Simulation summary

We ran DFT (PBEsol) on 2H delafossite YCuO2 (pressure: 2.5 GPa) and found that its wavenumber of the lowest-lying optical phonon at the Brillouin zone centre (negative if imaginary) is 32.32 1/cm, its orientation-averaged phonon thermal conductivity at 300 K is 13.24 W/(m·K), its κ_L perpendicular to c at 300 K is 13.34 W/(m·K), its phonon thermal conductivity along the c-axis at 300 K is 13.05 W/(m·K) and its lattice thermal conductivity (κ_xx + κ_yy + κ_zz)/3 at 300 K with one isotope per element is 13.39 W/(m·K).
We ran rVV10 on ordered MoS0.5Se1.5 (space group P-3m1, trigonal) and found that its wavenumber of the lowest-lying optical phonon at the Brillouin zone centre (negative if imaginary) is -231.3 1/cm.
When CdO (space group I4/m, tetragonal) is calculated with r2SCAN meta-GGA, the wavenumber of the lowest-lying optical phonon at the Brillouin zone centre (negative if imaginary) is 34.14 1/cm.
We ran MACE-MPA-0 (machine-learned potential) on ZrAgAu4 (space group F-43m) (on the lattice of ZrAgCu4) and found that its wavenumber of the lowest-lying optical phonon at the Brillouin zone centre (negative if imaginary) is -82.09 1/cm.
When In4GaPAs4 (space group Imm2, orthorhombic) is calculated with BEEF-vdW, the wavenumber of the lowest-lying optical phonon at the Brillouin zone centre (negative if imaginary) is 42.20 1/cm.
When LiZnAs (space group P4/nmm, tetragonal) is calculated with PET-MAD-S 1.6 (machine-learned potential), the wavenumber of the lowest-lying optical phonon at the Brillouin zone centre (negative if imaginary) is 94.78 1/cm.
When monoclinic HfMo2O8 (space group C2/c, monoclinic) ([100] axis strained uniaxially by +3%) is calculated with r2SCAN meta-GGA, the wavenumber of the lowest-lying optical phonon at the Brillouin zone centre (negative if imaginary) is 64.97 1/cm.
When MgInAlSe4 (space group I-4, tetragonal) (biaxially strained by +0.5% in the (110) plane) is calculated with DFT (PBEsol), the wavenumber of the lowest-lying optical phonon at the Brillouin zone centre (negative if imaginary) is 66.93 1/cm, the ⟨ε_∞⟩ is 6.213 and the mean long-wavelength refractive index is 2.493.
When InAlPSb (space group Pmm2) is calculated with PET-OMAD-S (machine-learned potential), the wavenumber of the lowest-lying optical phonon at the Brillouin zone centre (negative if imaginary) is 31.37 1/cm.
We ran PET-OMAD-S (machine-learned potential) on Ca3Zn3S5Se (space group P3m1, trigonal) and found that its wavenumber of the lowest-lying optical phonon at the Brillouin zone centre (negative if imaginary) is -33.81 1/cm.
We ran HSE06 hybrid DFT on AlInGa2S4Se2 (space group P1, triclinic) ([010] axis strained uniaxially by +0.8%) and found that its wavenumber of the lowest-lying optical phonon at the Brillouin zone centre (negative if imaginary) is 45.49 1/cm.
When PtPdZn (space group I4mm, tetragonal) is calculated with PET-OMat-S (machine-learned potential), the wavenumber of the lowest-lying optical phonon at the Brillouin zone centre (negative if imaginary) is 102.8 1/cm.
When TaMoSe2Te2 (space group P3m1, trigonal) (biaxially strained by -1.6% in the (0001) plane) is calculated with rVV10, the wavenumber of the lowest-lying optical phonon at the Brillouin zone centre (negative if imaginary) is 19.31 1/cm.
When HfZrRu2Bi2 (space group P-4m2, tetragonal) (lattice parameters set to HfZrRu2Sb2 values) is calculated with HSE06 hybrid DFT, the wavenumber of the lowest-lying optical phonon at the Brillouin zone centre (negative if imaginary) is 76.50 1/cm.
We ran HSE06 hybrid DFT on Os6AlSi (space group P4/mmm, tetragonal) and found that its wavenumber of the lowest-lying optical phonon at the Brillouin zone centre (negative if imaginary) is -117.8 1/cm.
We ran DFT (PBEsol) on Ti2NbZn3 (space group P4/mmm, tetragonal) and found that its wavenumber of the lowest-lying optical phonon at the Brillouin zone centre (negative if imaginary) is 104.1 1/cm, its 300 K lattice-scattering resistivity in the basal plane is 18.24 micro-ohm cm, its ρ_c (phonon-limited, 300 K) is 44.08 micro-ohm cm, its λ_ep is 0.429 and its electronic mean free path ℓ at 300 K is 5.142 nm.
We ran PET-OMAD-S (machine-learned potential) on RhZnSn (space group F-43m, cubic) and found that its wavenumber of the lowest-lying optical phonon at the Brillouin zone centre (negative if imaginary) is 152.6 1/cm.
When Sb4Se4BrCl3 (space group P3m1, trigonal) is calculated with MACE-MPA-0+D3(BJ) (machine-learned potential), the wavenumber of the lowest-lying optical phonon at the Brillouin zone centre (negative if imaginary) is 47.94 1/cm.
We ran r2SCAN meta-GGA on Ba3Al3Ge2SbO14 (space group P321, trigonal) (lattice parameters set to Ba3Ga3Ge2SbO14 values) and found that its wavenumber of the lowest-lying optical phonon at the Brillouin zone centre (negative if imaginary) is 81.87 1/cm, its ⟨ε_∞⟩ is 3.126, its mean long-wavelength refractive index is 1.768 and its linear birefringence (e-ray index minus o-ray index) is 0.000.
We ran DFT (PBEsol) on AuAgCuZn (space group F-43m) and found that its wavenumber of the lowest-lying optical phonon at the Brillouin zone centre (negative if imaginary) is 111.9 1/cm, its λ_ep is 0.367 and its electronic mean free path ℓ at 300 K is 14.03 nm.
We ran vdW-DF-cx on B2 RhAl (uniaxially strained by +2% along [110], zero transverse strain) and found that its wavenumber of the lowest-lying optical phonon at the Brillouin zone centre (negative if imaginary) is 267.8 1/cm.
We ran SevenNet-l3i5 (machine-learned potential) on In2Ga2AsP2Sb (space group P2, monoclinic) (pressure: 1 GPa) and found that its wavenumber of the lowest-lying optical phonon at the Brillouin zone centre (negative if imaginary) is 63.30 1/cm.
When Mo2AlC MAX phase (space group P63/mmc) is calculated with PET-OMat-S (machine-learned potential), the wavenumber of the lowest-lying optical phonon at the Brillouin zone centre (negative if imaginary) is 70.82 1/cm.
When MgO (space group P6_3mc, hexagonal) is calculated with r2SCAN meta-GGA, the wavenumber of the lowest-lying optical phonon at the Brillouin zone centre (negative if imaginary) is 49.24 1/cm.